compound & space group & system & theory & remark & result \\
\hline
α-cristobalite SiO$_2$(101) surface with 4.9 single silanol groups per nm² & - & I atom (in I2Sb; bonded to Sb; one of 2 alike) of the adsorbed product of the step O-H* + SbI3 → O-SbI2* + HI, adsorbate coverage of 0.61 per nm² & r2SCAN ΔSCF on r2SCAN+rVV10 geometries & not checked against measurements; the product may have lower forms & ΔBE_initial(I 3d5/2) vs. I bonded to Sb in SbI$_3$(g) -0.25 eV \\
α-alumina & R-3c & vacancy-Y pair ($\mathrm{Va_{O}}$–$\mathrm{Y_{Al}}$), total magnetic moment 0 μB for q = +2 and 1 μB for q = +1, metastable configuration at q = +2 & r2SCAN + one-dimensional multiphonon theory with HSE06 coupling & other routes probably dominate; such values missed their lab check badly, and real capture can be far faster & direct nonradiative multiphonon hole capture cross section at room temperature, initial charge state +1 9.7e-23 cm² \\
TiN & Fm-3m & randomly placed Ta atoms on Ti sites, 12.0 per 100 lattice sites, or 24% of the Ti sites, atoms at rest, averaged over directions & r2SCAN + Kubo-Greenwood on PBEsol geometries & spin-orbit coupling, which is left out, could raise it & ρ$_0$ 3.9 uOhm cm; specific residual resistivity of the defects ρ$_0$/c 0.32 μΩ cm per % of sites \\
β-gallium oxide & - & Zn interstitial ($\mathrm{Zn_{i}}$), defect charge +2, conc. 1E20 cm-3, w/o free-carrier scattering, directional avg. & PBEsol (partly with r2SCAN force constants) + T-matrix and Boltzmann transport & the same calculation in r2SCAN missed its lab check on dopants that give free carriers; the defect's scattering is probably a little low & k$_L$ (T = 200 K) 17.8 W m-1 K-1; k$_L$ (T = 400 K) 9.52 W m-1 K-1; k$_L$ (T = 600 K) 6.65 W m-1 K-1 \\
reaction Rh(CH3C(O)CHC(CH2)O)(cod)* → Rh(cod)* + CH3C(O)CHC(CH2)O* on Rh(100) & - & cod: 1,5-cyclooctadiene & harmonic transition-state theory on rev-vdW-DF2 & this method missed its lab check on barriers; the saddle has no imaginary mode on a rigid slab; the barrier may be too low, as DFT didn't follow the whole path & log10 k$_b$ (s⁻¹ per site, unit coverages) at 300 °C 6.2 \\
NbP & I41md & cleavage on the (001) plane, NbAs-type structure, cut between atomic planes 1.91 Å apart, with Nb outermost on one side and P on the other & DFT-r2SCAN & r2SCAN probably overstates the clean faces' magnetism & traction at a rigid opening displacement of 1.4 Å 16.9 GPa; traction at a rigid opening displacement of 1.9 Å 8.87 GPa; traction at a rigid opening displacement of 2.6 Å 3.04 GPa; traction at a rigid opening displacement of 3.6 Å 0.75 GPa \\
ScPtGa & Pnma & - & DFT-PBEsol & not checked against measurements & ballistic conductance per unit area across the (001) plane 0.390 ×10¹⁵ S/m²; ballistic conductance per unit area across the (100) plane 0.669 ×10¹⁵ S/m²; ballistic conductance per unit area across the (010) plane 0.544 ×10¹⁵ S/m²; ballistic conductance per unit area across the (110) plane 0.631 ×10¹⁵ S/m²; ballistic conductance per unit area across the (101) plane 0.612 ×10¹⁵ S/m²; ballistic conductance per unit area across the (011) plane 0.516 ×10¹⁵ S/m² \\
aluminum arsenide & - & Re dopant on an Al site ($\mathrm{Re_{Al}}$) & DFT-HSE06 & - & d$_{min}$(Re–As), q = +2 2.40 Å; Δr(Re) from the lattice site, q = +2 0.06 Å; d$_{min}$(Re–As), q = +1 2.41 Å; Δr(Re) from the lattice site, q = +1 0.04 Å; d$_{min}$(Re–As), q = 0 2.40 Å; Δr(Re) from the lattice site, q = 0 0.01 Å \\
Si vacancy near the interface of nitrided SiO2 on Si(110) & - & 8.4 Å on the Si side of interface 1, site bonded to 4 Si atoms & DFT-HSE06 & one site in one model; this method missed its lab check & optical (vertical) transition level ε$_{opt}$(0→-1) above the valence band edge of Si 0.98 eV; relaxation energy after the vertical transition from charge 0 to -1 0.21 eV; optical (vertical) transition level ε$_{opt}$(-1→0) above the valence band edge of Si 0.59 eV; relaxation energy after the vertical transition from charge -1 to 0 0.18 eV; mass-weighted displacement ΔQ between charge states 0 and -1 4.0 amu^½ Å \\
gas-phase reaction Si(NH$_2$)(OCH$_3$)$_3$ + NH$_3$ → Si(NH$_2$)$_2$(OCH$_3$)$_2$ + CH$_3$OH & - & - & ωB97X-D3(BJ) & - & change in entropy from reactants to products at 298 K and 1 bar 12.6 J/(mol K); ZPE contribution to the enthalpy of reaction 0.8 kJ mol⁻¹ \\
clean Mo(110) surface & - & band of the symmetric Mo-C stretch of CH3 bonded to three Mo (mixed with the rock of CH3 bonded to three Mo; one mode per cell) at the reacting site after the step GaMe3 → GaMe2* + Me*, simulation cell of 1.1 nm² & rev-vdW-DF2 & the product may have lower forms & mean internuclear distance r of the bonds taking part in the stretch 2.356 Å \\
O vacancy with added H near the amorphous HfO$_2$/amorphous Al$_2$O$_3$ interface & - & a-HfO$_2$ side of interface 1, d = 1.9 Å & DFT-r2SCAN & one site in one model; the defect moves or rebonds away from this site; a lower structure may be missing; the passivant doesn't stay bonded at the defect; a nearby site is lower; a lower state of another sort isn't counted; includes a wider rearrangement of the stack; not checked against measurements & binding energy of H relative to interstitial H at 5.8 Å into the amorphous HfO$_2$, positive for bound, E$_F$ at the a-HfO$_2$ VBM -1.79 eV \\
an O vacancy near the interface of GeO2 on Ge(001) (model 2) & - & 1.5 Å into the Ge from interface 1, total charge 0, reaction: Ge-Ge + H2 → Ge-H + H-Ge & DFT-r2SCAN & one path at one site in one model; the products have a lower arrangement; not checked against measurements & backward barrier 1.28 eV; reaction energy ΔE$_r$ (E$_{FS}$ − E$_{IS}$) 1.19 eV \\
(V_O + 2H) defect near the interface of orthorhombic Hf$_{0.5}$Zr$_{0.5}$O$_2$(100) on an amorphous SiO$_2$ layer & - & a-SiO$_2$ side of interface 1, d = 0.6 Å & HISS & one site in one model; shallow levels aren't counted; the passivant doesn't stay bonded at the defect; includes a wider rearrangement of the stack & thermodynamically stable charge state at E$_F$ = E$_{VBM}$ of orthorhombic Hf$_{0.5}$Zr$_{0.5}$O$_2$ 4 e; preferred charge state with E$_F$ at the bottom of the conduction band of orthorhombic Hf$_{0.5}$Zr$_{0.5}$O$_2$ 0.00 e \\
the reaction Ru(C6H6)(chd)* → Ru(cyclo[CH2CHCHCHCHCH])(C6H6)* + H* on Ru(10-15) precovered with 5.9 CO per nm² & - & 1.69 nm² cell, chd: 1,3-cyclohexadiene & RPBE//rev-vdW-DF2 & an adsorbate's ring lies on the surface, and has nearly left its metal & activation energy (E$_a$) relative to the adsorbed reactant state 0.98 eV \\
β-Si$_3$N$_4$(0001) with 6.0 × 10¹⁴ NH$_2$/cm² and 6.0 × 10¹⁴ NH/cm² & - & etch step (*N)2(*NH)Si(OH) + HCl(g) → (*N)2(*NH)SiCl + H2O(g) (HCl replacing OH), in-plane cell area of 1.50 nm² & transition-state theory on r2SCAN+rVV10 & this method missed its lab check on barriers; a higher saddle may lie on the way; a proton is already shared or passed in the adsorbed state & log base 10 of the per-second reaction rate constant of the adsorbed species at 25 °C -27.9; log base 10 of the per-second reaction rate constant of the adsorbed species at 250 °C -10.2; log base 10 of the per-second reaction rate constant of the adsorbed species at 600 °C -0.7 \\
RuCl4* on Al-terminated RuAl(100) precovered by C2H5* at 4.7 nm⁻² & - & in-plane cell area 1.07 nm² & optB88-vdW//rev-vdW-DF2 & the same calculation in rev-vdW-DF2 missed its lab check on clean surfaces; the layer rearranges into a higher form than its reference, and a lower one may exist & adsorption energy (negative values indicate binding) -4.36 eV; adsorption energy difference from the bare surface (positive if weaker) 2.58 eV \\
one adsorbed Ag atom on an Hf(0001) substrate & - & - & r2SCAN+rVV10 & this method missed its lab check on metal adatoms; the slab's magnetism may be an artefact & E$_b$ of the adatom relative to the free atom (negative = bound) -3.354 eV \\
amorphous In-Ga-Zn-O (In:Ga:Zn = 1:2:1) & - & O atom (bonded to 2 Ga and 1 Zn; 3.97 Å from the defect) at interstitial H (charge -1; as a hydroxyl; nearest metals Ga at 2.4 Å, Ga at 2.5 Å, In at 3.1 Å, Ga at 3.3 Å and Ga at 3.3 Å) & HSE06 on r2SCAN geometries & such values missed their lab check; a learned potential made the glass; metals trap two of the electrons, and in HSE06 such forms are almost never as stable as charge +1; includes a lasting rearrangement of the glass & ¹⁷O QCC (C_Q) 5.22 MHz \\
3C-SiC & F-43m & Zn on Si's site, 3C polytype, charge 0, spin 1, about C3v symmetry, nucleus: Si with 4 C at 1.84 to 1.90 Å, 3.74 Å from the atom with the most spin, mean of 3 alike & DFT-HSE06 & the isotropic part lacks core polarization & ²⁹Si isotropic hyperfine coupling constant -1.28 MHz; silicon-29 dipolar hyperfine coupling constant (A∥ − A$_{iso}$)/2 -0.65 MHz \\
an O vacancy near the interface of ZrO2/SiO2 on Si(001) & - & 2.8 Å into the amorphous ZrO2 from interface 3, the second interface of SiO2 with ZrO2, at a site bonded to 4 Zr & DFT-HSE06 & one site in one model; a metastable level; this method missed its lab check & (+1/0) charge transition level above the Si VBM 0.38 eV; E$_C$ − E$_t$ (+1/0, Si) 0.75 eV; Fermi level above the amorphous ZrO$_2$ VBM at which charge states +1 and 0 have equal formation energy 3.63 eV; trap depth below the conduction band of amorphous ZrO$_2$, +1/0 transition 1.44 eV; Fermi level above the amorphous SiO$_2$ VBM at which charge states +1 and 0 have equal formation energy 4.23 eV; trap depth below the conduction band of amorphous SiO$_2$, +1/0 transition 3.25 eV \\
As-substituted Si site at the coincidence heterointerface of Si-terminated CoSi$_2$(111) with body-centered cubic Ta(110) & - & interfacial solute density of one atom per 1.22 nm², 5:8 surface cells in coincidence at 24.7°, tantalum layer strained by 0.5% and -1.5% & RPBE & the same calculation in r2SCAN missed its lab check; an idealized interface, with no sites tried inside the Ta; the conductor would break within itself first & Rice-Wang change in work of separation per solute atom, solute on the CoSi$_2$ fracture surface (negative if embrittling) -1.13 eV \\
t-HfO$_2$:Gd (P42/nmc) with 6.25% Gd on the cation sublattice and 1.56% charge-compensating V_O on the O sublattice & - & epitaxial constraint: polar phase (111), biaxial strain +2%, orientation of lowest energy for this phase, 1 SQS, Hf$_{30}$Gd$_2$O$_{63}$ & r2SCAN+rVV10 & this method missed its lab check; the tetragonal cell is distorted, and is tetragonal only on average & relative energy with respect to the ferroelectric Pca2_1 film 10.9 meV per formula unit \\
Si(100)-(2×1), with one H on each dimer atom & - & reaction Si-H* + BMe3 → Si-BMe2* + CH4 (ligand exchange on a hydrogen-ended surface), 1.18 nm² cell & transition-state theory on HSE06-D3(BJ)//r2SCAN+rVV10 with a ωB97M-V cluster correction & not checked against measurements & base-10 log of the elementary-step rate constant, in s⁻¹, from the adsorbed initial state at 300 °C -0.2; base-10 log of the elementary-step rate constant, in s⁻¹, from the adsorbed initial state at 400 °C 1.3 \\
amorphous indium-zinc oxide (5:1 In:Zn) & - & O atom (bonded to 3 In and 1 Zn; 3.71 Å from the defect) at interstitial H (charge -1; as H on metal; nearest metals In at 1.9 Å, In at 2.0 Å, In at 2.8 Å, Zn at 3.0 Å and In at 3.2 Å) & HSE06 on r2SCAN geometries & such values missed their lab check; a learned potential made the glass; usually not the lowest form at this charge; includes a lasting rearrangement of the glass & ¹⁷O QCC (C_Q) 2.15 MHz \\
2H-MoTe2 (P63/mmc) with I on 6.25% of the Te sites (1.6×10²¹ cm⁻³) & - & bulk layered crystal, periodic array of neutral dopants, at the undoped r2SCAN+rVV10 lattice, site symmetry 3m, no spin-orbit coupling & LAK on r2SCAN+rVV10 geometries & not checked against measurements; another form is close in energy, and other methods may prefer it; its carriers are neither clearly free nor bound; the conduction band edge is ill-defined & E(lowest split CBM level, doped) − E$_{CBM}$(undoped) -0.551 eV; Bloch spectral weight of the lowest-lying level of the split CB edge 34 %; dopant-induced shift of the second-lowest CBM sublevel 0.119 eV; spectral weight of the first excited sublevel of the split conduction band minimum (CBM) 47 % \\
orthorhombic CaAu$_2$ & Imma & - & r2SCAN + SOC & not checked against measurements & ballistic conductance per unit area across the (111) plane 0.497 ×10¹⁵ S/m²; orientation-averaged ballistic conductance per unit area 0.466 ×10¹⁵ S/m² \\
Si$_{0.5}$Ge$_{0.5}$(100)-(2×1) with one Cl per dimer atom & - & etch step H(g) → H (on its neighbour Si), with the surface's Si-Si parted (the first reaction of H• near the Si-Si back bond of (*GeCl)(*Si)2SiCl), near the site: one Si atom starts bonded to Si at 2.36, Si at 2.36, Si at 2.39, Ge at 2.41 Å, 1.22 nm² cell & transition-state theory on rev-vdW-DF2//r2SCAN+rVV10 & r2SCAN+rVV10 missed its lab check on barriers; another bond may react more easily; one random arrangement of the alloy; semilocal DFT tends to lower or remove radicals' barriers; the saddle may be that of another motion & log10 of the gas-surface reaction rate per open site in s⁻¹ at 1 Torr and 25 °C, gas phase as the initial state 5.7; log10 of the gas-surface reaction rate per open site in s⁻¹ at 1 Torr and 250 °C, gas phase as the initial state 5.5; log10 of the gas-surface reaction rate per open site in s⁻¹ at 1 Torr and 600 °C, gas phase as the initial state 5.5 \\
Al$_2$O$_3$ on In$_3$GaZn$_2$O$_8$ (both amorphous) & - & O atom (bonded to 2 Al at 1.74 to 1.78 Å with an angle of 121°; 2.4 Å from the defect's centre; 0.4 Å into the amorphous In3GaZn2O8 from the interface) at C on O's site with added H (charge +5; 0.7 Å into the amorphous In3GaZn2O8 from the interface) in a stack & r2SCAN ΔSCF on HSE06 geometries & atoms' shifts narrowly missed their lab check; one small model of the interface; includes a wider rearrangement of the stack; an unsure alignment; atoms move off their sites & O 1s chemical shift from the average binding energy in the bulk-like region of the amorphous In$_3$GaZn$_2$O$_8$ in the absence of the defect 0.09 eV \\
W & Im-3m & ordered alloy with Hf on 1 of 16 W sites, neutral W15Hf cell of symmetry Pm-3m, in tension along [100], other stresses relaxed & DFT-r2SCAN & - & true tensile stress at 15% strain 31.5 GPa; true tensile stress at 17.5% strain 31.4 GPa; true tensile stress at 20% strain 29.5 GPa \\
ferroelectric o-phase (Pca21) ZrO$_2$ (001) layer between two grounded Ti-terminated TiN (111) contacts & - & 8 cation planes thick, rock-salt TiN strained to fit the film, abrupt single-domain model, polarization counted from cubic fluorite, with 1/2 H added for each outermost cation at its top interface, polarized away from the top interface, planes counted from the interface that the polarization points away from & r2SCAN+rVV10 & not checked against measurements & mean Bader charge per cation in cation plane 7 2.63 e; mean Bader charge per cation in cation plane 8 1.90 e \\
CH$_3$NCH$_2$* → CH$_3$NCH* + H* on Co/Si-terminated CoSi$_2$(110) & - & - & r2SCAN+rVV10//rev-vdW-DF2 & not checked against measurements & energy change of the surface reaction, each species adsorbed on its own 0.03 eV \\